DFT results

Stillinger-Weber (force field) run on rhombohedral Cd₅SSe₃Te (R3m), ε_[112̄0] = -1.2%, uniaxial finished: lowest zone-centre optic mode frequency (negative when imaginary) = 37.92 1/cm
r²SCAN run on Ba3SrNb2O9 (P-3m1), -3% biaxial strain in the (10-10) plane finished: lowest zone-centre optic mode frequency (negative when imaginary) = -115.7 1/cm
HSE06+D3 run on hexagonal LuHBr₂ (P6₃/mmc) finished: lowest zone-centre optic mode frequency (negative when imaginary) = 12.27 1/cm
PET-OMat-S (machine-learned potential) run on Cd2Zn3S2Se3 (R3m) finished: lowest zone-centre optic mode frequency (negative when imaginary) = 30.63 1/cm